Simulation summary

crystal  space group  case  theory  remark  result
tetragonal Ge (germanium)  P4<sub>3</sub>2<sub>1</sub>2  (100) face, 8.9 Å thick hydrogen-passivated film  LAK  doubtful: it includes the strain energy of another functional's geometry  surface energy γ relative to the bulk crystal and gas-phase H<sub>2</sub> 0.231 J/m^2
MgZnSi2P4  I-4  Ga substituting for Zn, 1 in 5  HSE  -  computed maximum gap around the Fermi energy 1.901 eV; computed highest occupied to lowest unoccupied eigenvalue gap 0.000 eV